{"formula": "carbon dioxide (CO2)", "sg": "Pbcn, orthorhombic", "case": "under an applied pressure of 8 GPa", "xc": "HSE06+D3", "lowest optical phonon at the zone centre (negative if imaginary) [cm⁻¹]": -33.57}
{"formula": "Cd8S5Se2Te", "sg": "P3m1, trigonal", "xc": "Stillinger-Weber (force field)", "lowest optical phonon at the zone centre (negative if imaginary) [cm⁻¹]": 28.23}
{"formula": "V3Re3Sb2", "sg": "R32, rhombohedral", "xc": "SevenNet-l3i5 (machine-learned potential)", "lowest optical phonon at the zone centre (negative if imaginary) [cm⁻¹]": 67.77}
{"formula": "MoNbCN", "sg": "C2/m, monoclinic", "xc": "MACE-MPA-0 (machine-learned potential)", "lowest optical phonon at the zone centre (negative if imaginary) [cm⁻¹]": -59.29}
{"formula": "NaTlHg2Sb2", "sg": "P-3m1, trigonal", "xc": "MACE-MPA-0+D3(BJ) (machine-learned potential)", "lowest optical phonon at the zone centre (negative if imaginary) [cm⁻¹]": 39.39}
{"formula": "Au2CdSiS3Te", "sg": "Cm", "xc": "PET-MAD-S 1.6 (machine-learned potential)", "lowest optical phonon at the zone centre (negative if imaginary) [cm⁻¹]": 33.26}
{"formula": "Mn2Rh3P", "sg": "P-3m1, trigonal", "xc": "PET-OMat-S (machine-learned potential)", "lowest optical phonon at the zone centre (negative if imaginary) [cm⁻¹]": -62.72}
{"formula": "CsNa2PSe4", "sg": "I-42m, tetragonal", "xc": "DFT-PBEsol", "lowest optical phonon at the zone centre (negative if imaginary) [cm⁻¹]": 27.76}
{"formula": "Au2Ag2Sn3", "sg": "Amm2, orthorhombic", "xc": "PET-OMat-S (machine-learned potential)", "lowest optical phonon at the zone centre (negative if imaginary) [cm⁻¹]": 17.46}
{"formula": "FeRh4AuGa2", "sg": "P4/mmm, tetragonal", "xc": "DFT-PBEsol", "lowest optical phonon at the zone centre (negative if imaginary) [cm⁻¹]": 102.1}
{"formula": "Ba2Pd4Sn3Bi", "sg": "P-4m2", "xc": "PET-OMat-S (machine-learned potential)", "lowest optical phonon at the zone centre (negative if imaginary) [cm⁻¹]": -34.52}
{"formula": "Rb2KNbO4", "sg": "I-42m, tetragonal", "xc": "SevenNet-0+D3(BJ) (machine-learned potential)", "lowest optical phonon at the zone centre (negative if imaginary) [cm⁻¹]": 50.34}
{"formula": "BeCd3SeTe3", "sg": "Amm2, orthorhombic", "xc": "DFT-r2SCAN", "lowest optical phonon at the zone centre (negative if imaginary) [cm⁻¹]": 32.86}
{"formula": "Ba2SrIrSe6", "sg": "Fm-3m, cubic", "xc": "SevenNet-l3i5 (machine-learned potential)", "lowest optical phonon at the zone centre (negative if imaginary) [cm⁻¹]": -68.20}
{"formula": "cooperite (platinous sulfide)", "case": "+1.5% (001) biaxial strain, out-of-plane dimension fixed", "xc": "WC", "lowest optical phonon at the zone centre (negative if imaginary) [cm⁻¹]": 103.6}
{"formula": "C15H7Cl2N4O2", "sg": "P2_1/c, monoclinic", "case": "under an applied pressure of 0.5 GPa", "xc": "rVV10", "lowest optical phonon at the zone centre (negative if imaginary) [cm⁻¹]": 27.01}
{"formula": "W3AlN4", "sg": "Fmm2, orthorhombic", "xc": "SevenNet-l3i5 (machine-learned potential)", "lowest optical phonon at the zone centre (negative if imaginary) [cm⁻¹]": -164.2}
{"formula": "P4SO6", "sg": "P21/c", "case": "at 2 GPa", "xc": "PET-OMat-S+D3(BJ) (machine-learned potential)", "lowest optical phonon at the zone centre (negative if imaginary) [cm⁻¹]": 46.94}
{"formula": "AuNiS2", "sg": "P6_3/mmc, hexagonal", "xc": "PET-OMat-S (machine-learned potential)", "lowest optical phonon at the zone centre (negative if imaginary) [cm⁻¹]": 39.39}
{"formula": "MnFePt3Ni3", "sg": "C2/m", "xc": "DFT-PBEsol", "lowest optical phonon at the zone centre (negative if imaginary) [cm⁻¹]": 66.01}
{"formula": "LaScRh2Te2", "sg": "P-4m2, tetragonal", "xc": "PET-OMat-S (machine-learned potential)", "lowest optical phonon at the zone centre (negative if imaginary) [cm⁻¹]": 70.92}
{"formula": "KLiWO4", "sg": "I-4", "xc": "PET-OMat-S (machine-learned potential)", "lowest optical phonon at the zone centre (negative if imaginary) [cm⁻¹]": 84.13}
{"formula": "Na3GaI4", "sg": "I4/mmm, tetragonal", "xc": "PET-OMat-S (machine-learned potential)", "lowest optical phonon at the zone centre (negative if imaginary) [cm⁻¹]": 33.75}
{"formula": "TiNb3Co7Al", "sg": "R3m, rhombohedral", "xc": "PET-OMat-S (machine-learned potential)", "lowest optical phonon at the zone centre (negative if imaginary) [cm⁻¹]": 20.48}
{"formula": "MgZrIrAl", "sg": "F-43m, cubic", "xc": "WC", "lowest optical phonon at the zone centre (negative if imaginary) [cm⁻¹]": 149.0}
{"formula": "Cu2Sc4AsPSe4", "sg": "C222, orthorhombic", "xc": "PET-OMAD-S (machine-learned potential)", "lowest optical phonon at the zone centre (negative if imaginary) [cm⁻¹]": 23.55}
{"formula": "TlPtSbO6", "sg": "P312, trigonal", "xc": "MACE-MPA-0 (machine-learned potential)", "lowest optical phonon at the zone centre (negative if imaginary) [cm⁻¹]": 79.72}
{"formula": "SrPbIn2Al2Te8", "sg": "P422, tetragonal", "xc": "DFT-PBEsol", "lowest optical phonon at the zone centre (negative if imaginary) [cm⁻¹]": 30.45}
{"formula": "Au3Cu7", "sg": "C2/m, monoclinic", "xc": "EAM (force field)", "lowest optical phonon at the zone centre (negative if imaginary) [cm⁻¹]": 42.94}
{"formula": "Mg2Zn5Se2Te5", "sg": "R3m, rhombohedral", "xc": "PET-OMat-S (machine-learned potential)", "lowest optical phonon at the zone centre (negative if imaginary) [cm⁻¹]": 20.77}
{"formula": "Sc8FeCu2", "sg": "C2/m", "xc": "MACE-MPA-0 (machine-learned potential)", "lowest optical phonon at the zone centre (negative if imaginary) [cm⁻¹]": 58.66}
{"formula": "CsRb2TcO4", "sg": "I-4, tetragonal", "xc": "DFT-PBEsol", "lowest optical phonon at the zone centre (negative if imaginary) [cm⁻¹]": 46.29, "mean electronic relative permittivity": 3.465, "long-wavelength refractive index (mean over directions)": 1.861}